Calculated properties

Ni3Si [Pm-3m], Re on Si's site by DFT-r2SCAN (remark: not checked against measurements) → solution energy of Re relative to bulk Re and bulk Si 2.38 eV
Pd₂Si [P6̄2m], Ni(Pd) center, most stable of the symmetry-inequivalent sites by DFT-r2SCAN (remark: not checked against measurements) → solution energy of Ni relative to bulk Ni and bulk Pd 0.34 eV
NiSi [Pnma], Sb(Si) center, chemical potentials bounded by the elemental phases or spontaneous vacancy formation, competing compounds not considered by optB86b-vdW on r2SCAN geometries (remark: not checked against measurements) → dissolution energy of Sb from bulk Sb (Ni-rich) 0.60 eV, dissolution energy of Sb from bulk Sb (Si-rich) 1.59 eV
RuSi [Pm3̄m], Fe(Ru) center, chemical potentials bounded by the elemental phases or spontaneous vacancy formation, competing compounds not considered by DFT-r2SCAN (remark: not checked against measurements) → dissolution energy of Fe from bulk Fe (Ru-rich) 0.10 eV, dissolution energy of Fe from bulk Fe (Si-rich) -0.17 eV
W interstitial in a-Si₃N₄, charge state +4, EF at midgap, averaged over the lowest-energy site of each cell by DD-PBE0 on r2SCAN geometries (remark: not checked against measurements; a learned potential made the glass; the guest binds to a flaw of the glass in some cells; the glass settled further in some cells) → solution energy relative to an isolated W atom -1.62 eV
TiB2 [P6/mmm], N trapped at a vacancy of Ti, N next to 2 B, including the vacancy's formation, N taken from N2 gas, removed Ti referred to the pure element by DFT-r2SCAN (remark: not checked against measurements) → solution energy without ZPE correction 7.99 eV, dissolution energy including zero-point vibrational energy 8.00 eV
Ni2Al3 [P-3m1], interstitial N, most stable site, N taken from N2 gas by r2SCAN+rVV10 on rescaled r2SCAN geometries (remark: not checked against measurements; the lowest interstitial has a host atom off its site, which may take a high barrier to reach; in the undisturbed crystal it would dissolve less, bind to vacancies more strongly and perhaps move faster) → solution energy without ZPE correction 0.53 eV, energy of solution corrected for zero-point vibrations using r2SCAN frequencies 0.54 eV
ZrC [Fm3̄m], Sn(Zr) center by PBEsol on r2SCAN geometries (remark: not checked against measurements) → solution energy of Sn relative to bulk Sn and bulk Zr 5.80 eV
Ni₂Si [Pnma], Feᵢ center by PBEsol on r2SCAN geometries (remark: not checked against measurements; it pushes an atom of Ni off its site) → dissolution energy of Fe, referenced to bulk Fe 3.38 eV
Zr interstitial in a-Ti₄₇N₃₃O₂₀, initially placed in the largest voids and relaxed, averaged over sites by DFT-r2SCAN (remark: not checked against measurements; a learned potential made the glass) → E_sol (ref. bulk Zr) -1.04 eV
TaN (tantalum(III) nitride) [#187], Au-for-N substitution, chemical potentials bounded by the elemental phases or spontaneous vacancy formation, competing compounds not considered by RPBE on r2SCAN geometries (remark: not checked against measurements; may not be converged with the cell's size) → dissolution energy of Au from bulk Au (Ta-rich) 9.01 eV, dissolution energy of Au from bulk Au (N-rich) 10.90 eV
amorphous-phase GeSe₂, one H2 molecule, lowest-energy interstitial site of one cell, centre 3.15 Å from the nearest pristine host atom, shortest contact with the host H···Se 3.05 Å by rev-vdW-DF2 on r2SCAN+rVV10 geometries (remark: not checked against measurements; a learned potential made the glass) → E(host + dissolved gas) − E(host) − E(free gas) -0.12 eV
W2C [P-31m], In on W's site by DFT-r2SCAN (remark: not checked against measurements) → solution energy of In relative to bulk In and bulk W 2.65 eV
Ta2C [P-3m1], Mg on Ta's site by RPBE on r2SCAN geometries (remark: not checked against measurements) → solution energy of Mg relative to bulk Mg and bulk Ta 2.33 eV
Nb₄N₃ [I4/mmm], Taᵢ center by PBEsol on r2SCAN geometries (remark: not checked against measurements; it pushes an atom of Nb off its site) → dissolution energy of Ta, referenced to bulk Ta 7.60 eV
TiSi₂ [Cmcm], Hf(Si) center, most stable of the symmetry-inequivalent sites by RPBE on r2SCAN geometries (remark: not checked against measurements) → solution energy of Hf relative to bulk Hf and bulk Si 0.97 eV